{"formula": "supported Mo_2 cluster on bare β-phase Si3N4(0001)", "case": "energetically best mounded or standing shape", "xc": "r2SCAN+rVV10", "remark": "an atom lies within the surface; the surface is metastable, as it has a lower form", "minimum intra-cluster Mo-Mo bond length [angstrom]": 2.07, "shortest bond length to surface N [angstrom]": 2.32, "net Bader charge of the cluster [e]": 2.25, "total Hirshfeld spin moment of the cluster [μ_B]": 0.0, "adhesion energy of the cluster to the support, without cluster relaxation energy (positive = attractive) [eV]": 7.81}
{"formula": "alpha-quartz silica", "sg": "P3_221", "case": "nearest-neighbor C_Si–F_O pair, charge +1, C1 symmetry, atom: the defect's C, with 3 O as neighbours", "xc": "r2SCAN", "largest eigenvalue of the on-site force-constant matrix (all other atoms held fixed) [eV/Å²]": 76.2, "on-site force constant along the intermediate principal axis (all other atoms fixed) [eV/Å²]": 72.8, "on-site IFC (softest axis, other atoms fixed) [eV/Å²]": 20.3}
{"formula": "wurtzite aluminum nitride", "sg": "P6_3mc", "case": "Ni_Al center", "xc": "r2SCAN with HSE06 band edges", "remark": "this method missed its lab check", "lowest stable defect charge state [e]": -2}
{"formula": "monoclinic ZrO2", "sg": "P21/c", "case": "Os on Zr's site, net spin 2 μB at charge 0 and 1 μB at charge -1", "xc": "DD-r2SCAN", "remark": "such barriers missed their lab check, and real ones can be far lower", "classical electron trapping barrier from configuration-coordinate potential energy curves, defect charge 0 before capture [eV]": 0.46, "ΔEb for e⁻ capture (Marcus), initial charge state 0 [eV]": 0.41}
{"formula": "bare W(110)", "case": "reaction [C4H7O]* + MoO2Cl2 → Cl* + [C4H7O]MoO2Cl* at a full inhibitor layer of butanal (bound by butanal → C4H7O* + ½ H2; 4.0 per nm²), 1.48 nm² cell", "xc": "r2SCAN+rVV10", "reacting Mo-O distance at the transition state [angstrom]": 2.32, "reacting Mo-Cl distance at the transition state [angstrom]": 2.75, "reacting Cl-W distance at the transition state [angstrom]": 2.71, "reacting O-W distance at the transition state [angstrom]": 2.19}
{"formula": "short-circuited MoSi2(001)/Hf0.5Zr0.5O2(001)/MoSi2(001) capacitor with a ferroelectric Pca2_1 film and Si-terminated electrodes", "case": "8 cation planes thick, ordered alloy, tetragonal MoSi2 strained to fit the film, abrupt single-domain model, polarization counted from cubic fluorite", "xc": "RPBE on r2SCAN+rVV10 geometries", "remark": "not checked against measurements", "out-of-plane electric field in the film (negative when opposite to the polarization) [MV/cm]": 3.7}
{"formula": "interstitial H in amorphous In-Ga-Zn oxide (In:Ga:Zn = 4:2:3)", "case": "charge +1, as a hydroxyl whose O is bonded to Zn at 2.00 Å, In at 2.13 Å, In at 2.22 Å, with the next O 1.51 Å from H", "xc": "r2SCAN", "remark": "a learned potential made the glass; this method's wavenumbers just missed their lab check", "harmonic ν(O-H) [1/cm]": 2514, "length of the O–H bond [angstrom]": 1.026, "Bader charge of H [e]": 0.63}
{"formula": "gas-phase reaction Mn(iPrCp)2 → Mn(iPrCp) + iPrCp", "xc": "ωB97M-V//PBE0-D3(BJ)", "remark": "not checked against measurements; the functionals disagree widely; a ground state's spin is unsure", "bond-breaking enthalpy at 298 K [kJ mol⁻¹]": 309.9, "ΔG_rxn at 298 K and 1 bar [kJ mol⁻¹]": 235, "ΔG_rxn at 500 K and 1 bar [kJ mol⁻¹]": 182, "ΔG_rxn at 700 K and 1 bar [kJ mol⁻¹]": 129}
{"formula": "MoAl4", "sg": "Cm", "case": "at the r2SCAN equilibrium geometry, lattice constants ordered c < a < b", "xc": "r2SCAN", "ρ×λ figure of merit (constant mean free path, from the isotropic average of the conductivity tensor) [×10⁻¹⁶ Ω m²]": 35.8}
{"formula": "Si27C18O45H54 model of organosilicate glass (SiCOH) with a methyl-to-silicon ratio of 2:3", "case": "one HF molecule, saddle-point configuration at the limiting constriction of one cell, centered 2.43 Å from the nearest atom of the unperturbed glass matrix, minimum contact distance 2.20 Å (H to H)", "xc": "r2SCAN+rVV10", "remark": "the glass is a bond-switching model; a lower path may be missing", "net Bader charge on the molecule [e]": -0.02, "guest molecule bond length [angstrom]": 0.933, "maximum host-atom displacement [angstrom]": 0.23, "strain energy stored in the glass [eV]": 0.02}
{"formula": "vitreous Si4O5N2", "case": "one H2 molecule, at the bottleneck of one simulation cell, within a ring of 6 Si, 3 N and 3 O, centered 2.02 Å from the nearest atom of the unperturbed glass, shortest contact H···O 2.31 Å", "xc": "r2SCAN on r2SCAN+rVV10 geometries", "remark": "not checked against measurements; a learned potential made the glass", "permeation activation energy EP (maximum along the most favorable pathway through the glass, measured from the free gas) [eV]": 0.55, "Ea for diffusion (highest transition state on the easiest route through the glass vs. the most stable site) [eV]": 0.60}
{"formula": "the reaction C2H5* → CH3CH* + H* on Si-terminated IrSi(011) (axes b < a < c)", "xc": "harmonic transition-state theory on rev-vdW-DF2", "remark": "this method missed its lab check on barriers", "lg(k_fwd/s⁻¹) at 200 °C": 2.6, "lg(k_fwd/s⁻¹) at 300 °C": 4.3, "lg(k_fwd/s⁻¹) at 400 °C": 5.5, "common logarithm of the rate constant of the back reaction in s⁻¹ per site, at 300 °C and unit coverages": 8.5}